Task: estimate the PBEsol at r2SCAN's lattice result for B_i in zinc-blende Si0.5Ge0.5 (an ordered alloy, charge -1, Cs symmetry, local vibrational mode: the highest of 5 found about its light atoms) (remark: the defect has a further local mode, which wasn't calculated; may depend on the cell's size and k-points).
Answer: harm. freq. 645 1/cm